Relaxed structures from a DFT study of interstitial Na at the Si core of the basal 90° Shockley partial in SiC (P63mc)

They can include metastable forms and reference structures, such as a clean host or a free molecule. Learned potentials proposed many of the starting structures, and made any amorphous part.

The defect in the dipole's cell (C448NaSi448, charge +3), relaxed in r2SCAN:
897
Lattice="19.5304 -20.1947 -1.4829 17.7455 20.1947 1.5496 0 0 12.3107" pbc="T T T"
C 7.011 -2.98 -0.08
Si 5.335 -2.254 -0.095
C 19.123 -17.961 -0.007
Si 20.923 -17.339 -0.016
C 15.728 -15.37 0.012
C 20.994 -15.447 0.003
Si 17.496 -14.766 0.011
Si 22.788 -14.827 0.005
C 17.513 -12.885 0.024
C 22.818 -12.923 0.027
Si 15.747 -12.258 0.026
Si 21.048 -12.284 0.027
Si 26.39 -12.324 0.047
C 10.427 -10.413 0.026
C 15.737 -10.386 0.038
C 21.05 -10.39 0.041
Si 13.963 -9.768 0.038
Si 19.271 -9.756 0.043
Si 24.613 -9.763 0.047
C 8.645 -7.951 0.006
Si 10.417 -7.353 0.038
Si 6.934 -4.852 -0.03
Si 28.138 -4.645 0.024
C 33.781 -2.824 0.032
C 28.067 -2.693 -0.033
Si 32.062 -2.216 0.044
C 26.395 -10.404 0.051
C 13.937 -7.895 0.052
C 19.244 -7.861 0.057
C 24.601 -7.845 0.056
C 29.968 -7.828 0.058
Si 15.691 -7.253 0.059
Si 21.013 -7.235 0.058
Si 26.38 -7.208 0.058
C 10.409 -5.507 0.062
C 15.639 -5.371 0.08
C 20.959 -5.34 0.071
C 26.351 -5.285 0.06
C 31.798 -5.291 0.062
Si 12.135 -4.815 0.083
Si 17.384 -4.725 0.08
Si 22.722 -4.704 0.071
C 12.082 -2.932 0.128
C 17.273 -2.833 0.097
C 22.614 -2.801 0.081
Si 15.475 -2.216 0.113
Si 20.78 -2.191 0.087
Si 26.137 -2.114 0.053
C 15.255 -0.332 0.139
C 20.588 -0.304 0.095
C 25.729 -0.254 0.135
C 32.236 -0.22 0.06
Si 18.766 0.326 0.102
Si 23.986 0.365 0.115
Si 10.318 -2.406 0.156
Si 13.426 0.28 0.191
Na 30.202 -0.903 0.364
C 9.897 -0.574 0.454
C 8.31 -0.559 1.106
Si 7.89 -2.391 1.445
C 2.933 -0.317 1.431
C 28.353 -0.232 1.432
Si 4.766 0.293 1.377
C 4.944 2.183 1.44
Si 6.785 2.765 1.444
Si 18.284 -17.314 1.54
C 23.664 -15.472 1.54
C 18.347 -15.427 1.548
Si 20.129 -14.803 1.547
Si 7.764 -7.348 1.539
C 7.777 -5.495 1.523
C 4.438 -2.876 1.456
Si 2.718 -2.213 1.465
C 34.91 -0.282 1.546
Si 36.715 0.343 1.535
Si 28.179 3.012 1.541
C 6.825 4.674 1.498
Si 10.429 10.428 1.547
C 15.797 12.312 1.539
C 21.098 12.283 1.538
Si 17.585 12.931 1.535
Si 22.87 12.888 1.537
Si 12.235 12.976 1.546
C 17.642 14.827 1.519
C 22.907 14.763 1.516
Si 14.109 15.466 1.528
Si 19.438 15.452 1.511
C 19.556 17.35 1.483
Si 17.82 17.998 1.493
Si 14.859 -14.74 1.552
C 14.864 -12.871 1.564
C 20.158 -12.907 1.563
C 25.49 -12.95 1.58
Si 13.096 -12.256 1.562
Si 18.394 -12.269 1.567
Si 23.715 -12.302 1.571
C 13.087 -10.398 1.573
C 18.389 -10.385 1.58
C 23.721 -10.397 1.583
Si 11.311 -9.799 1.568
Si 16.614 -9.755 1.581
Si 21.938 -9.76 1.583
Si 27.287 -9.763 1.593
C 11.299 -7.942 1.578
C 16.583 -7.869 1.596
C 21.918 -7.855 1.595
C 27.285 -7.831 1.596
Si 13.05 -7.292 1.593
Si 18.345 -7.24 1.599
Si 23.693 -7.226 1.597
Si 29.069 -7.191 1.594
C 13.015 -5.421 1.617
C 18.288 -5.353 1.615
C 23.648 -5.321 1.608
C 29.061 -5.24 1.588
Si 9.54 -4.916 1.603
Si 14.746 -4.748 1.623
Si 20.042 -4.717 1.614
Si 25.422 -4.676 1.611
Si 30.882 -4.632 1.597
C 19.928 -2.821 1.625
C 25.33 -2.76 1.631
C 30.919 -2.682 1.594
Si 18.116 -2.201 1.635
Si 23.461 -2.169 1.63
Si 28.736 -2.154 1.625
Si 34.699 -2.179 1.575
C 17.923 -0.315 1.644
Si 21.408 0.338 1.647
C 10.513 2.085 1.648
C 15.94 2.203 1.638
C 21.249 2.227 1.618
C 26.475 2.299 1.584
C 31.684 2.427 1.558
Si 12.305 2.769 1.643
Si 17.698 2.84 1.622
Si 22.979 2.879 1.611
Si 33.445 2.963 1.555
C 12.24 4.673 1.601
C 17.617 4.727 1.598
C 22.924 4.758 1.589
C 28.185 4.856 1.551
Si 8.631 5.283 1.563
Si 14.021 5.332 1.597
Si 19.377 5.368 1.59
Si 24.662 5.433 1.582
Si 29.953 5.47 1.56
C 8.638 7.216 1.556
C 13.993 7.241 1.576
C 19.341 7.258 1.573
C 24.645 7.297 1.571
C 29.955 7.329 1.57
Si 12.205 7.861 1.57
Si 17.558 7.881 1.573
Si 22.868 7.897 1.57
Si 28.18 7.931 1.568
C 12.206 9.779 1.555
C 17.55 9.773 1.557
C 22.856 9.765 1.559
Si 15.776 10.407 1.554
Si 21.088 10.398 1.554
Si 26.395 10.384 1.564
C 9.557 -3.087 1.667
C 14.648 -2.857 1.651
Si 12.864 -2.258 1.676
C 23.216 -0.287 1.665
Si 16.103 0.311 1.667
Si 26.601 0.406 1.652
Si 31.596 0.605 1.725
C 12.578 -0.376 1.758
Si 10.705 0.186 1.892
Si 29.412 0.584 2.73
Si 7.496 0.206 2.753
C 5.622 -0.361 2.887
Si 6.934 -4.852 3.048
C 7.011 -2.98 2.997
Si 5.335 -2.254 2.983
Si 2.087 0.324 2.983
C 7.69 2.104 2.973
C 2.251 2.215 3.002
C 29.062 2.389 3.039
Si 4.068 2.826 2.989
Si 5.937 5.328 3.039
Si 22.071 15.422 3.047
C 16.907 17.364 3.041
C 19.121 -17.963 3.078
Si 20.922 -17.34 3.066
C 15.702 -15.41 3.087
C 20.994 -15.448 3.083
Si 17.481 -14.786 3.088
Si 22.787 -14.828 3.084
C 17.504 -12.898 3.101
C 22.818 -12.923 3.106
Si 15.744 -12.259 3.105
Si 21.047 -12.285 3.106
Si 26.39 -12.324 3.125
C 10.427 -10.413 3.103
C 15.736 -10.387 3.118
C 21.05 -10.391 3.12
C 26.395 -10.404 3.129
Si 13.963 -9.769 3.116
Si 19.271 -9.756 3.122
Si 24.612 -9.763 3.125
C 8.645 -7.951 3.083
C 13.937 -7.895 3.13
C 19.243 -7.862 3.136
C 24.6 -7.847 3.135
C 29.968 -7.83 3.132
Si 10.417 -7.352 3.116
Si 15.691 -7.253 3.138
Si 21.012 -7.236 3.137
Si 26.379 -7.212 3.137
C 10.409 -5.506 3.14
C 26.35 -5.293 3.148
C 31.798 -5.303 3.116
C 33.732 -2.806 3.096
Si 31.97 -2.129 3.108
C 32.386 -0.25 3.142
Si 34.134 0.365 3.108
C 23.882 2.254 3.145
C 34.247 2.26 3.092
Si 9.549 2.691 3.14
Si 25.59 2.942 3.116
Si 30.811 3.026 3.092
C 9.531 4.625 3.119
C 14.937 4.711 3.141
C 20.277 4.737 3.132
C 25.56 4.806 3.107
C 30.829 4.866 3.104
Si 11.323 5.294 3.131
Si 16.708 5.355 3.133
Si 22.027 5.385 3.123
Si 27.305 5.469 3.091
C 11.312 7.22 3.11
C 16.672 7.254 3.114
C 21.997 7.266 3.11
C 27.298 7.324 3.103
Si 9.532 7.858 3.096
Si 14.884 7.873 3.112
Si 20.218 7.886 3.11
Si 25.521 7.916 3.106
C 9.535 9.784 3.085
C 14.881 9.775 3.096
C 20.207 9.767 3.096
C 25.511 9.771 3.103
Si 13.104 10.414 3.091
Si 18.437 10.404 3.093
Si 23.736 10.387 3.096
C 13.123 12.333 3.08
C 18.456 12.301 3.077
C 23.738 12.258 3.081
Si 14.921 12.939 3.078
Si 20.234 12.918 3.073
C 14.975 14.84 3.067
C 20.288 14.808 3.054
Si 16.785 15.463 3.058
C 15.639 -5.372 3.158
C 20.956 -5.343 3.15
Si 12.135 -4.815 3.16
Si 17.384 -4.726 3.157
Si 22.719 -4.707 3.151
Si 28.136 -4.658 3.152
C 12.082 -2.932 3.206
C 17.273 -2.833 3.174
C 22.605 -2.809 3.166
C 28.046 -2.718 3.204
Si 10.318 -2.406 3.234
Si 15.475 -2.216 3.191
Si 20.775 -2.193 3.167
Si 26.17 -2.121 3.202
C 15.256 -0.332 3.216
C 20.57 -0.308 3.177
Si 18.76 0.324 3.182
Si 24.07 0.372 3.193
C 13.247 2.172 3.194
C 18.606 2.216 3.164
Si 15.018 2.819 3.173
Si 20.351 2.855 3.152
C 25.935 -0.233 3.256
Si 13.426 0.28 3.269
C 9.897 -0.574 3.531
C 8.31 -0.559 4.183
C 29.712 -0.225 4.411
C 4.439 -2.876 4.535
Si 7.89 -2.391 4.523
Si 2.719 -2.213 4.544
C 2.936 -0.318 4.511
Si 4.767 0.292 4.456
C 4.945 2.183 4.519
Si 6.786 2.765 4.522
Si 18.265 -17.322 4.615
C 23.664 -15.473 4.619
C 18.335 -15.435 4.625
Si 14.844 -14.76 4.625
Si 20.122 -14.808 4.624
C 14.859 -12.885 4.639
C 20.154 -12.911 4.641
Si 13.095 -12.258 4.64
Si 18.389 -12.275 4.643
Si 23.715 -12.302 4.649
Si 11.312 -9.8 4.645
Si 7.765 -7.348 4.616
C 7.778 -5.495 4.601
C 30.994 -2.768 4.646
Si 34.675 -2.182 4.64
Si 29.213 -2.083 4.604
Si 36.717 0.34 4.631
Si 31.487 0.395 4.61
C 31.612 2.29 4.615
Si 33.394 2.904 4.624
Si 28.191 3.018 4.585
C 6.825 4.674 4.576
C 28.193 4.861 4.617
Si 8.631 5.283 4.641
Si 24.667 5.424 4.644
Si 29.955 5.479 4.637
C 8.638 7.216 4.634
C 24.648 7.29 4.644
Si 12.205 7.861 4.647
Si 22.87 7.895 4.646
Si 28.18 7.931 4.644
C 12.206 9.779 4.631
C 17.55 9.773 4.635
C 22.858 9.763 4.636
Si 10.429 10.427 4.623
Si 15.776 10.407 4.633
Si 21.088 10.397 4.632
Si 26.395 10.385 4.641
C 15.798 12.312 4.619
C 21.099 12.283 4.615
Si 17.585 12.931 4.614
Si 22.871 12.888 4.615
Si 12.235 12.974 4.612
C 17.643 14.825 4.599
C 22.907 14.763 4.594
Si 14.096 15.485 4.598
Si 19.438 15.451 4.59
C 19.558 17.35 4.564
Si 17.822 17.998 4.575
C 18.015 19.896 4.56
C 25.49 -12.95 4.658
C 13.087 -10.4 4.652
C 18.387 -10.39 4.658
C 23.721 -10.396 4.662
Si 16.613 -9.757 4.659
Si 21.938 -9.76 4.661
Si 27.288 -9.764 4.671
C 11.299 -7.943 4.655
C 16.583 -7.871 4.674
C 21.918 -7.856 4.674
C 27.289 -7.832 4.674
Si 13.05 -7.292 4.671
Si 18.345 -7.241 4.677
Si 23.692 -7.227 4.676
Si 29.076 -7.201 4.675
C 13.015 -5.421 4.695
C 18.287 -5.354 4.693
C 23.645 -5.324 4.688
C 29.087 -5.265 4.669
Si 9.54 -4.916 4.68
Si 14.746 -4.748 4.701
Si 20.041 -4.718 4.692
Si 25.416 -4.678 4.69
Si 30.921 -4.676 4.661
C 9.557 -3.087 4.744
C 14.648 -2.857 4.728
C 19.926 -2.823 4.706
C 25.306 -2.77 4.719
Si 18.114 -2.201 4.714
Si 23.456 -2.177 4.708
C 17.919 -0.316 4.724
C 23.23 -0.29 4.713
C 34.915 -0.286 4.655
Si 16.101 0.311 4.746
Si 21.409 0.339 4.707
C 10.513 2.085 4.726
C 15.939 2.203 4.716
C 21.255 2.228 4.69
C 26.453 2.382 4.664
Si 12.305 2.769 4.721
Si 17.697 2.84 4.7
Si 22.985 2.881 4.675
C 12.24 4.673 4.679
C 17.616 4.727 4.676
C 22.927 4.757 4.662
Si 14.021 5.332 4.675
Si 19.376 5.368 4.667
C 13.993 7.241 4.654
C 19.34 7.258 4.651
C 29.955 7.334 4.651
Si 17.557 7.881 4.65
Si 12.863 -2.258 4.753
C 12.577 -0.376 4.835
Si 26.649 0.542 4.835
Si 10.705 0.186 4.969
Si 7.497 0.206 5.831
Si 28.81 0.557 5.824
C 5.623 -0.361 5.965
Si 20.916 -17.342 6.14
Si 6.934 -4.852 6.126
C 7.012 -2.98 6.075
Si 5.336 -2.254 6.061
Si 2.09 0.322 6.064
C 7.69 2.104 6.051
C 2.252 2.214 6.081
C 29.028 2.381 6.113
Si 4.068 2.825 6.068
Si 30.782 2.965 6.141
Si 5.937 5.328 6.117
C 14.968 14.847 6.14
C 20.288 14.807 6.132
Si 22.072 15.422 6.125
Si 16.779 15.465 6.134
C 16.894 17.365 6.117
C 19.11 -17.966 6.15
C 20.989 -15.45 6.159
C 15.691 -15.414 6.165
Si 17.474 -14.79 6.166
Si 22.785 -14.829 6.161
C 17.501 -12.902 6.18
C 22.816 -12.924 6.183
Si 15.74 -12.266 6.181
Si 21.045 -12.287 6.183
Si 26.39 -12.324 6.203
C 10.428 -10.415 6.18
C 15.735 -10.392 6.194
C 21.049 -10.392 6.197
C 26.396 -10.404 6.207
Si 13.962 -9.77 6.193
Si 19.27 -9.758 6.199
Si 24.616 -9.76 6.203
C 8.646 -7.953 6.161
C 13.937 -7.896 6.208
C 19.244 -7.863 6.213
C 24.607 -7.839 6.212
C 29.971 -7.837 6.212
Si 10.417 -7.353 6.194
Si 15.691 -7.253 6.215
Si 21.013 -7.236 6.215
Si 26.389 -7.201 6.213
C 10.409 -5.507 6.218
C 15.638 -5.372 6.235
C 20.957 -5.342 6.228
C 26.37 -5.27 6.219
C 31.803 -5.313 6.205
Si 12.135 -4.815 6.238
Si 17.382 -4.726 6.235
Si 22.719 -4.706 6.229
Si 28.164 -4.613 6.191
C 22.605 -2.804 6.246
C 33.721 -2.802 6.182
C 28.15 -2.619 6.16
Si 20.775 -2.192 6.246
Si 31.952 -2.161 6.183
Si 26.203 -2.121 6.236
C 32.21 -0.262 6.18
Si 34.058 0.364 6.175
C 18.607 2.216 6.24
C 34.211 2.249 6.17
C 23.874 2.26 6.222
Si 9.549 2.69 6.218
Si 20.352 2.855 6.226
Si 25.571 2.979 6.18
C 9.532 4.625 6.197
C 14.937 4.711 6.219
C 20.279 4.737 6.208
C 25.554 4.824 6.192
C 30.818 4.825 6.17
Si 11.323 5.294 6.209
Si 16.708 5.356 6.211
Si 22.028 5.386 6.198
Si 27.308 5.464 6.163
C 11.313 7.219 6.188
C 16.672 7.254 6.192
C 21.998 7.266 6.187
C 27.299 7.318 6.181
Si 9.532 7.857 6.173
Si 14.884 7.873 6.19
Si 20.218 7.886 6.187
Si 25.521 7.914 6.181
C 9.536 9.783 6.162
C 14.881 9.776 6.174
C 20.208 9.768 6.173
C 25.512 9.769 6.179
Si 13.103 10.415 6.168
Si 18.437 10.404 6.171
Si 23.737 10.387 6.173
C 13.121 12.336 6.155
C 18.456 12.301 6.155
C 23.738 12.257 6.158
Si 14.918 12.944 6.154
Si 20.234 12.918 6.151
C 12.082 -2.932 6.283
C 17.27 -2.834 6.252
Si 10.318 -2.407 6.311
Si 15.473 -2.217 6.268
C 15.253 -0.332 6.294
C 20.584 -0.305 6.251
C 25.814 -0.245 6.304
Si 13.425 0.28 6.346
Si 18.763 0.325 6.257
Si 24 0.376 6.255
C 13.247 2.172 6.271
Si 15.018 2.82 6.251
C 9.897 -0.574 6.609
C 8.311 -0.559 7.261
C 29.337 -0.195 7.542
Si 4.768 0.292 7.534
C 4.438 -2.877 7.612
Si 7.891 -2.392 7.6
Si 2.718 -2.214 7.621
C 2.938 -0.319 7.591
C 4.946 2.182 7.597
Si 6.786 2.765 7.6
C 19.555 17.349 7.64
C 18.022 19.893 7.644
Si 18.262 -17.322 7.69
C 23.663 -15.473 7.695
C 18.332 -15.436 7.702
Si 14.843 -14.762 7.707
Si 20.121 -14.808 7.701
C 14.856 -12.888 7.718
C 20.153 -12.911 7.718
C 25.49 -12.95 7.735
Si 13.093 -12.26 7.717
Si 18.388 -12.276 7.72
Si 23.715 -12.301 7.726
C 13.086 -10.402 7.727
C 18.387 -10.39 7.734
C 23.722 -10.395 7.738
Si 11.311 -9.801 7.723
Si 16.613 -9.758 7.735
Si 21.939 -9.759 7.738
Si 27.289 -9.763 7.748
C 11.299 -7.944 7.733
Si 7.765 -7.349 7.694
Si 13.049 -7.292 7.748
Si 29.075 -7.197 7.745
C 7.778 -5.495 7.679
C 29.082 -5.251 7.734
Si 30.909 -4.667 7.737
C 30.959 -2.737 7.724
Si 34.668 -2.183 7.714
Si 29.143 -2.104 7.681
C 34.877 -0.286 7.708
Si 36.698 0.339 7.695
Si 31.427 0.446 7.676
C 31.577 2.301 7.7
C 26.446 2.364 7.74
Si 33.381 2.905 7.704
Si 28.185 3.005 7.659
C 6.825 4.674 7.654
C 22.925 4.763 7.739
C 28.184 4.843 7.701
Si 8.632 5.282 7.718
Si 19.377 5.368 7.745
Si 24.66 5.441 7.724
Si 29.952 5.46 7.708
C 8.638 7.216 7.712
C 13.994 7.24 7.731
C 19.341 7.259 7.728
C 24.645 7.301 7.721
C 29.954 7.319 7.725
Si 12.206 7.86 7.725
Si 17.558 7.881 7.728
Si 22.867 7.898 7.723
Si 28.181 7.929 7.72
C 12.207 9.778 7.709
C 17.55 9.773 7.712
C 22.856 9.765 7.714
Si 10.43 10.424 7.702
Si 15.775 10.408 7.71
Si 21.087 10.398 7.71
Si 26.395 10.382 7.719
C 15.796 12.314 7.695
C 21.098 12.283 7.693
Si 17.584 12.932 7.691
Si 22.871 12.887 7.693
Si 12.238 12.967 7.695
C 17.641 14.827 7.675
C 22.907 14.762 7.672
Si 14.096 15.484 7.678
Si 19.437 15.451 7.667
Si 17.817 17.997 7.65
C 16.583 -7.872 7.751
C 21.921 -7.854 7.75
C 27.29 -7.83 7.75
Si 18.344 -7.241 7.754
Si 23.697 -7.224 7.752
C 13.014 -5.421 7.773
C 18.286 -5.354 7.77
C 23.654 -5.317 7.763
Si 9.54 -4.916 7.758
Si 14.746 -4.748 7.779
Si 20.039 -4.717 7.769
Si 25.43 -4.672 7.763
C 9.557 -3.087 7.822
C 14.648 -2.857 7.807
C 19.921 -2.822 7.781
C 25.345 -2.756 7.781
Si 12.863 -2.258 7.831
Si 18.112 -2.201 7.79
Si 23.468 -2.175 7.782
C 17.918 -0.315 7.799
C 23.228 -0.284 7.805
Si 16.101 0.311 7.822
Si 21.401 0.342 7.793
Si 26.4 0.563 7.805
C 10.513 2.085 7.804
C 15.939 2.204 7.793
C 21.252 2.23 7.768
Si 12.305 2.769 7.799
Si 17.698 2.84 7.777
Si 22.976 2.891 7.752
C 12.24 4.673 7.756
C 17.617 4.728 7.753
Si 14.022 5.331 7.753
C 12.577 -0.376 7.913
Si 10.706 0.186 8.047
Si 7.498 0.206 8.909
C 5.624 -0.361 9.043
Si 5.336 -2.254 9.138
Si 2.083 0.323 9.137
Si 29.047 0.588 9.143
C 7.691 2.104 9.128
Si 4.067 2.825 9.143
C 19.113 -17.964 9.224
Si 20.918 -17.341 9.215
C 15.695 -15.411 9.245
C 20.991 -15.449 9.235
Si 17.478 -14.787 9.245
Si 22.786 -14.828 9.237
C 8.645 -7.952 9.239
Si 6.934 -4.852 9.203
C 7.012 -2.98 9.153
C 28.146 -2.662 9.236
C 32.195 -0.251 9.222
Si 34.045 0.367 9.233
C 2.249 2.213 9.155
C 34.206 2.25 9.242
C 28.989 2.383 9.23
Si 30.788 2.976 9.248
Si 5.937 5.328 9.194
Si 27.303 5.475 9.243
C 9.536 9.782 9.24
Si 13.105 10.413 9.247
Si 18.437 10.405 9.248
C 13.123 12.332 9.236
C 18.455 12.301 9.232
C 23.738 12.258 9.236
Si 14.918 12.944 9.232
Si 20.234 12.918 9.229
C 14.969 14.848 9.219
C 20.288 14.807 9.209
Si 22.071 15.422 9.203
Si 16.779 15.466 9.211
C 16.888 17.368 9.194
C 17.502 -12.899 9.258
C 22.817 -12.923 9.259
Si 15.741 -12.263 9.259
Si 21.046 -12.285 9.259
Si 26.39 -12.324 9.28
C 10.427 -10.415 9.259
C 15.735 -10.39 9.271
C 21.05 -10.391 9.273
C 26.396 -10.404 9.284
Si 13.962 -9.77 9.27
Si 19.271 -9.756 9.274
Si 24.615 -9.761 9.28
C 13.937 -7.896 9.285
C 19.244 -7.861 9.289
C 24.606 -7.841 9.289
C 29.97 -7.833 9.286
Si 10.417 -7.353 9.271
Si 15.691 -7.253 9.292
Si 21.013 -7.236 9.291
Si 26.388 -7.206 9.29
C 10.409 -5.507 9.295
C 15.638 -5.372 9.313
C 20.956 -5.342 9.304
C 26.369 -5.278 9.295
C 31.801 -5.308 9.279
Si 12.134 -4.815 9.316
Si 17.383 -4.726 9.313
Si 22.719 -4.706 9.303
Si 28.164 -4.638 9.27
C 17.271 -2.833 9.33
C 22.601 -2.807 9.311
C 33.717 -2.799 9.26
Si 15.474 -2.216 9.346
Si 20.771 -2.192 9.317
Si 31.949 -2.155 9.254
Si 26.236 -2.134 9.311
C 20.568 -0.306 9.325
Si 18.757 0.325 9.334
Si 24.01 0.402 9.336
C 13.247 2.172 9.349
C 18.606 2.217 9.317
C 23.869 2.27 9.296
Si 9.549 2.691 9.296
Si 15.019 2.82 9.329
Si 20.351 2.857 9.306
Si 25.557 2.998 9.294
C 9.532 4.625 9.275
C 14.938 4.711 9.296
C 20.279 4.739 9.286
C 25.551 4.837 9.259
C 30.808 4.824 9.254
Si 11.323 5.294 9.287
Si 16.709 5.355 9.289
Si 22.028 5.387 9.279
C 11.313 7.22 9.266
C 16.673 7.254 9.27
C 21.999 7.267 9.265
C 27.299 7.325 9.255
Si 9.532 7.857 9.251
Si 14.885 7.872 9.267
Si 20.218 7.886 9.265
Si 25.52 7.916 9.261
C 14.882 9.775 9.251
C 20.207 9.768 9.251
C 25.511 9.771 9.258
Si 23.736 10.387 9.251
C 12.082 -2.932 9.361
Si 10.318 -2.407 9.389
C 15.255 -0.332 9.372
C 26.012 -0.225 9.382
Si 13.426 0.28 9.424
C 9.897 -0.574 9.687
C 8.311 -0.559 10.339
Si 4.768 0.292 10.61
C 4.438 -2.876 10.689
Si 7.89 -2.391 10.678
Si 2.718 -2.213 10.697
Si 29.153 -2.148 10.725
C 2.936 -0.318 10.663
C 29.589 -0.213 10.679
C 4.945 2.182 10.673
Si 6.786 2.765 10.677
C 6.825 4.674 10.731
C 22.907 14.763 10.749
Si 19.437 15.452 10.744
C 19.554 17.351 10.716
Si 17.816 17.998 10.724
C 18.006 19.894 10.713
Si 18.278 -17.315 10.767
C 23.663 -15.472 10.772
C 18.343 -15.428 10.779
Si 14.848 -14.752 10.787
Si 20.127 -14.804 10.777
C 14.859 -12.88 10.796
C 20.157 -12.908 10.795
C 25.49 -12.949 10.812
Si 13.095 -12.256 10.796
Si 18.393 -12.269 10.796
Si 23.715 -12.301 10.803
C 13.087 -10.398 10.806
C 18.389 -10.386 10.81
C 23.721 -10.395 10.815
Si 11.311 -9.8 10.801
Si 16.613 -9.755 10.812
Si 21.938 -9.76 10.815
Si 27.288 -9.763 10.826
C 11.299 -7.943 10.811
C 16.583 -7.87 10.828
C 21.918 -7.855 10.827
C 27.289 -7.831 10.829
Si 7.764 -7.348 10.772
Si 13.05 -7.292 10.826
Si 18.345 -7.24 10.831
Si 23.693 -7.226 10.83
Si 29.075 -7.2 10.824
C 7.778 -5.495 10.756
C 18.288 -5.353 10.847
C 23.648 -5.322 10.838
C 29.085 -5.261 10.813
Si 9.54 -4.916 10.836
Si 20.042 -4.717 10.847
Si 25.419 -4.678 10.832
Si 30.917 -4.676 10.821
C 25.314 -2.767 10.823
C 30.99 -2.751 10.82
Si 23.458 -2.175 10.843
Si 34.682 -2.18 10.783
C 34.859 -0.281 10.782
Si 36.693 0.342 10.769
Si 31.46 0.432 10.772
C 21.251 2.23 10.845
C 31.596 2.295 10.781
C 26.402 2.431 10.824
Si 22.978 2.887 10.848
Si 33.39 2.908 10.788
Si 28.147 3.058 10.785
C 12.24 4.673 10.834
C 17.617 4.728 10.831
C 22.926 4.761 10.82
C 28.181 4.881 10.781
Si 8.631 5.283 10.796
Si 14.022 5.332 10.83
Si 19.377 5.368 10.824
Si 24.665 5.432 10.815
Si 29.952 5.473 10.797
C 8.638 7.216 10.79
C 13.994 7.241 10.809
C 19.341 7.258 10.807
C 24.648 7.295 10.803
C 29.956 7.329 10.804
Si 12.206 7.861 10.803
Si 17.558 7.881 10.806
Si 22.869 7.896 10.803
Si 28.18 7.93 10.801
C 12.207 9.779 10.788
C 17.55 9.773 10.79
C 22.857 9.764 10.792
Si 10.429 10.425 10.778
Si 15.776 10.407 10.787
Si 21.088 10.398 10.787
Si 26.395 10.384 10.797
C 15.797 12.313 10.772
C 21.099 12.283 10.771
Si 17.584 12.932 10.769
Si 22.871 12.888 10.77
Si 12.237 12.969 10.771
C 17.641 14.827 10.752
Si 14.094 15.485 10.756
C 13.015 -5.421 10.85
Si 14.746 -4.748 10.856
C 9.557 -3.087 10.9
C 14.648 -2.857 10.884
C 19.927 -2.821 10.859
Si 12.864 -2.258 10.909
Si 18.115 -2.201 10.868
C 17.921 -0.315 10.879
C 23.222 -0.286 10.857
Si 16.102 0.311 10.901
Si 21.4 0.343 10.855
C 10.513 2.085 10.881
C 15.94 2.204 10.871
Si 12.305 2.769 10.876
Si 17.698 2.84 10.855
C 12.578 -0.376 10.991
Si 26.512 0.592 10.999
Si 10.706 0.186 11.125
Si 7.497 0.206 11.986
Si 28.541 0.649 12.01
C 5.622 -0.361 12.12
Si 2.086 0.324 12.211
C 7.69 2.104 12.206
C 2.25 2.215 12.232
Si 4.068 2.826 12.22
Si 34.066 0.383 12.337
C 34.232 2.265 12.322
C 29.019 2.399 12.294
Si 30.792 2.972 12.326
C 30.817 4.83 12.329
Si 5.937 5.328 12.272
Si 27.3 5.474 12.337
C 11.312 7.22 12.343
C 16.672 7.254 12.347
C 21.998 7.266 12.344
C 27.297 7.325 12.338
Si 9.532 7.858 12.329
Si 14.884 7.873 12.345
Si 20.219 7.886 12.343
Si 25.519 7.916 12.342
C 9.536 9.785 12.318
C 14.88 9.777 12.329
C 20.207 9.767 12.329
C 25.51 9.771 12.336
Si 13.103 10.416 12.326
Si 18.437 10.404 12.326
Si 23.736 10.388 12.329
C 13.119 12.339 12.316
C 18.456 12.301 12.31
C 23.738 12.258 12.314
Si 14.919 12.941 12.309
Si 20.234 12.919 12.306
C 14.97 14.844 12.294
C 20.288 14.808 12.286
Si 22.071 15.422 12.28
Si 16.78 15.465 12.289
C 16.895 17.369 12.268
C 13.247 2.172 12.427
C 18.607 2.216 12.396
C 23.861 2.256 12.385
Si 9.549 2.691 12.373
Si 15.019 2.82 12.407
Si 20.352 2.854 12.387
Si 25.563 2.969 12.388
C 9.532 4.625 12.352
C 14.938 4.712 12.374
C 20.279 4.737 12.365
C 25.551 4.823 12.361
Si 11.323 5.294 12.364
Si 16.709 5.355 12.366
Si 22.028 5.385 12.36
C 18.013 19.895 13.783
